Calculated properties

Formula; Case; Theory; Remark; Result
amorphous Ga-Zn oxide (Ga:Zn = 1:2); Zn atom (bonded to 4 O at 1.92 to 2.11 Å), defect-free, quenched sample 1; DFT-r2SCAN; "such values missed their lab check; a learned potential made the glass"; "⁶⁷Zn NMR quadrupolar coupling parameter C_Q 20.4 MHz; electric field gradient asymmetry parameter 0.47"
reduced-density amorphous InGaZnO4 (ρ = 5.24 g cm⁻³); Zn atom (bonded to 4 O at 1.86 to 2.17 Å), defect-free, melt-quenched sample 2; DFT-r2SCAN; "such values missed their lab check; a learned potential made the glass"; "⁶⁷Zn NMR quadrupolar coupling parameter C_Q -38.7 MHz; electric field gradient asymmetry parameter 0.36"
In-Ga-Zn oxide (amorphous, 1:3:6 metal atomic ratio); "Zn atom (bonded to 4 O; 3.75 Å from the defect) at an O vacancy holding one H (charge -1; as H on metal; the missing O was bonded to 1 Ga and 3 Zn; nearest metals Zn at 1.4 Å, Zn at 1.4 Å, Zn at 1.6 Å, Zn at 3.4 Å and Zn at 3.4 Å)"; HSE06 on r2SCAN geometries; "such values missed their lab check; a learned potential made the glass; metals trap two of the electrons, and in HSE06 such forms are almost never as stable as charge +1"; ⁶⁷Zn NMR quadrupolar coupling parameter C_Q 21.7 MHz
In-Ga-Zn oxide (amorphous, 1:1:4 metal atomic ratio); "Zn atom (bonded to 5 O; 3.82 Å from the defect) at an O vacancy (charge 0; the missing O was bonded to 2 Ga and 1 Zn; nearest metals Ga at 1.4 Å, Ga at 1.6 Å, Zn at 1.7 Å, Ga at 3.1 Å and Ga at 3.5 Å)"; DFT-r2SCAN; "such values missed their lab check; a learned potential made the glass"; "⁶⁷Zn NMR quadrupolar coupling parameter C_Q 29.1 MHz; electric field gradient asymmetry parameter 0.88"
amorphous In-Zn oxide (In:Zn = 1:5); "Zn atom (bonded to 4 O; 3.75 Å from the defect) at interstitial H (charge -1; as H on metal; nearest metals Zn at 1.6 Å, In at 2.1 Å, Zn at 2.6 Å, Zn at 3.2 Å and Zn at 3.2 Å)"; LAK on r2SCAN geometries; "such values missed their lab check; a learned potential made the glass; usually not the lowest form at this charge"; ⁶⁷Zn NMR quadrupolar coupling parameter C_Q 25.7 MHz
a-Ga-Zn-O (cation ratio Ga:Zn = 1:1); "Zn atom (bonded to 5 O; to 4 O without the defect; 3.53 Å from the defect) at interstitial H (charge -1; as a hydroxyl; nearest metals Zn at 2.5 Å, Ga at 2.6 Å, Zn at 2.6 Å, Zn at 2.6 Å and Zn at 2.6 Å)"; DFT-r2SCAN; "such values missed their lab check; a learned potential made the glass; it may ionize in a larger cell; metals trap two of the electrons, and in HSE06 such forms are almost never as stable as charge +1; includes a lasting rearrangement of the glass"; "⁶⁷Zn NMR quadrupolar coupling parameter C_Q 14.5 MHz; electric field gradient asymmetry parameter 0.85"
In-Ga-Zn oxide (amorphous, 2:1:1 metal atomic ratio); "Zn atom (bonded to 4 O; 3.27 Å from the defect) at interstitial H (charge -1; as a hydroxyl; nearest metals Ga at 2.4 Å, In at 2.7 Å, In at 2.9 Å, Zn at 2.9 Å and In at 3.1 Å)"; HSE06 on r2SCAN geometries; "such values missed their lab check; a learned potential made the glass; the structure isn't a minimum in HSE06; it may ionize in a larger cell; metals trap two of the electrons, and in HSE06 such forms are almost never as stable as charge +1; includes a lasting rearrangement of the glass"; ⁶⁷Zn NMR quadrupolar coupling parameter C_Q 25.0 MHz
In-Ga-Zn oxide (amorphous, 3:1:2 metal atomic ratio); "Zn atom (bonded to 5 O; 3.86 Å from the defect) at interstitial H (charge +1; as a hydroxyl; nearest metals Zn at 2.3 Å, Zn at 2.5 Å, Zn at 2.5 Å, In at 2.6 Å and In at 2.7 Å)"; DFT-r2SCAN; "such values missed their lab check; a learned potential made the glass"; "⁶⁷Zn NMR quadrupolar coupling parameter C_Q -28.0 MHz; electric field gradient asymmetry parameter 0.35"
In-Ga-Zn oxide (amorphous, 1:1:2 metal atomic ratio); "Zn atom (bonded to 4 O; 3.57 Å from the defect) at an O vacancy (charge 0; the missing O was bonded to 1 In, 1 Ga and 2 Zn; nearest metals Zn at 1.6 Å, In at 1.9 Å, Zn at 2.3 Å, Ga at 2.5 Å and Zn at 3.2 Å)"; HSE06 on r2SCAN geometries; "such values missed their lab check; a learned potential made the glass; it may ionize in a larger cell; includes a lasting rearrangement of the glass; the sign means little, as η is near 1"; ⁶⁷Zn NMR quadrupolar coupling parameter C_Q -17.5 MHz
In-Ga-Zn oxide (amorphous, 1:3:2 metal atomic ratio); "Zn atom (bonded to 4 O; 3.03 Å from the defect) at interstitial H (charge +1; as a hydroxyl; nearest metals Zn at 2.5 Å, In at 2.7 Å, Zn at 2.8 Å, Ga at 3.0 Å and Zn at 3.0 Å)"; LAK on r2SCAN geometries; "such values missed their lab check; a learned potential made the glass"; ⁶⁷Zn NMR quadrupolar coupling parameter C_Q 19.3 MHz
amorphous In-Ga-Zn oxide (In:Ga:Zn = 1:4:1); Zn atom (bonded to 4 O at 1.88 to 2.19 Å), defect-free, quenched sample 2; HSE06 on r2SCAN geometries; "such values missed their lab check; a learned potential made the glass"; ⁶⁷Zn NMR quadrupolar coupling parameter C_Q 47.4 MHz
In-Ga-Zn oxide (amorphous, 2:1:3 metal atomic ratio); Zn atom (bonded to 5 O at 1.94 to 2.25 Å), defect-free, melt-quenched sample 2; HSE06 on r2SCAN geometries; "such values missed their lab check; a learned potential made the glass"; ⁶⁷Zn NMR quadrupolar coupling parameter C_Q -26.1 MHz
amorphous In-Zn oxide (In:Zn = 1:1); "Zn atom (bonded to 4 O; to 5 O without the defect; 2.93 Å from the defect) at interstitial H (charge -1; as H on metal; nearest metals In at 1.8 Å, Zn at 1.9 Å, In at 2.5 Å, In at 2.8 Å and Zn at 2.8 Å)"; LAK on r2SCAN geometries; "such values missed their lab check; a learned potential made the glass; usually not the lowest form at this charge"; ⁶⁷Zn NMR quadrupolar coupling parameter C_Q 18.9 MHz
a-In-Zn-O (cation ratio In:Zn = 1:3); "Zn atom (bonded to 4 O; 2.50 Å from the defect) at interstitial H (charge +1; as a hydroxyl; nearest metals Zn at 2.4 Å, Zn at 2.5 Å, Zn at 2.6 Å, In at 2.7 Å and Zn at 2.8 Å)"; LAK on r2SCAN geometries; "such values missed their lab check; a learned potential made the glass; includes a lasting rearrangement of the glass"; ⁶⁷Zn NMR quadrupolar coupling parameter C_Q 25.1 MHz
amorphous In-Zn oxide (In:Zn = 1:2); "Zn atom (bonded to 5 O; 3.38 Å from the defect) at an O vacancy (charge +2; the missing O was bonded to 3 In and 2 Zn; nearest metals Zn at 2.2 Å, In at 2.4 Å, In at 2.4 Å, Zn at 2.4 Å and In at 2.6 Å)"; HSE06 on r2SCAN geometries; "such values missed their lab check; a learned potential made the glass"; ⁶⁷Zn NMR quadrupolar coupling parameter C_Q 16.7 MHz
In-Ga-Zn oxide (amorphous, 5:1:6 metal atomic ratio); "Zn atom (bonded to 4 O; 3.64 Å from the defect) at interstitial H (charge +1; as a hydroxyl; nearest metals Zn at 2.6 Å, Zn at 2.6 Å, In at 2.6 Å, Zn at 2.8 Å and Zn at 2.8 Å)"; HSE06 on r2SCAN geometries; "such values missed their lab check; a learned potential made the glass; includes a lasting rearrangement of the glass"; ⁶⁷Zn NMR quadrupolar coupling parameter C_Q 20.8 MHz
amorphous Ga-Zn oxide (Ga:Zn = 1:5); "Zn atom (bonded to 4 O; 3.74 Å from the defect) at an O vacancy holding two H (charge 0; as two H on metals; the missing O was bonded to 4 Zn; nearest metals Zn at 1.7 Å, Zn at 1.8 Å, Zn at 2.8 Å, Zn at 2.9 Å and Zn at 3.7 Å)"; HSE06 on r2SCAN geometries; "such values missed their lab check; a learned potential made the glass; the sign means little, as η is near 1"; ⁶⁷Zn NMR quadrupolar coupling parameter C_Q -22.2 MHz
In-Ga-Zn oxide (amorphous, 4:2:3 metal atomic ratio); "Zn atom (bonded to 3 O; to 4 O without the defect; 2.56 Å from the defect) at an O vacancy holding two H (charge +2; as one H on metal and a hydroxyl; the missing O was bonded to 3 In and 1 Zn; nearest metals In at 2.0 Å, Zn at 2.1 Å, In at 2.3 Å, In at 2.7 Å and Ga at 3.1 Å)"; DFT-r2SCAN; "such values missed their lab check; a learned potential made the glass"; "⁶⁷Zn NMR quadrupolar coupling parameter C_Q 51.0 MHz; electric field gradient asymmetry parameter 0.69"
amorphous In-Ga-Zn oxide (In:Ga:Zn = 2:1:2); "Zn atom (bonded to 4 O; 3.98 Å from the defect) at an O vacancy holding one H (charge +1; as H on metal; the missing O was bonded to 1 In, 1 Ga and 2 Zn; nearest metals Zn at 2.0 Å, Zn at 2.0 Å, Ga at 2.2 Å, In at 2.9 Å and Zn at 3.1 Å)"; HSE06 on r2SCAN geometries; "such values missed their lab check; a learned potential made the glass; includes a lasting rearrangement of the glass"; ⁶⁷Zn NMR quadrupolar coupling parameter C_Q -17.4 MHz